Calculated properties

formula; symmetry; case; theory; remark; result
gaseous B(OEt)2⁺; -; singlet, cation of: diethoxoboron; ωB97X-D3(BJ); -; "net Hirshfeld charge on the B atom 0.53 e; Hirshfeld charge on each ethoxo ligand 0.23 e"
gaseous WCp(NO); -; name: (cyclopentadienyl)(nitrosyl)tungsten; r2SCAN-D4//ωB97X-D3(BJ); not checked against measurements; E(neutral) − E(anion) at the anion's equilibrium geometry 1.54 eV
hydroxylated (-111) surface of monoclinic ZrO2, with 4.5 bridging OH groups per nm²; -; "reaction O-H* + HfCl4 → O-HfCl3* + HCl at a full inhibitor layer of butanal (bound by butanal + H* → C4H9O*; 3.0 per nm²), 1.33 nm² supercell, gas pressure 10 Pa"; transition-state theory on optB88-vdW//r2SCAN+rVV10; "not checked against measurements; a lower path may exist; from a constrained structure, not a true saddle; the top may be a constrained point on the way into the layer; with estimated vibrations"; log10 of the forward rate constant from the adsorbed state (s⁻¹) at 250 °C 0.5
Ta; Im-3m, #229; diffusion of interstitial O; DFT-r2SCAN; this method missed its lab check on diffusivities; "activation barrier for 3D migration neglecting zero-point vibrational energy 1.05 eV; migration energy for three-dimensional diffusion including zero-point energy 1.03 eV"